## thermal ALD of HfN on Hf/N-terminated HfN(100) from HfI4, then NH3, doses: 10 Pa for 2 s then 100 Pa for 10 s, with 5 s purges
a mean-field microkinetic model on rev-vdW-DF2 (worse than guessing on published processes) results
remark: this model missed its lab check; the model lacks some of a nitride's states, so a lack of growth may be false; saturation is unsure, as dense layers rebuild the surface; no growth of HfN; that may be false, as this functional puts deposition too far uphill
net Hf deposition per ALD cycle at 100 °C: 0.00 atoms/nm²
net N deposition per ALD cycle at 100 °C: 0.00 atoms/nm²
net Hf deposition per ALD cycle at 200 °C: 0.00 atoms/nm²
net N deposition per ALD cycle at 200 °C: 0.00 atoms/nm²
net Hf deposition per ALD cycle at 300 °C: 0.00 atoms/nm²
net N deposition per ALD cycle at 300 °C: 0.00 atoms/nm²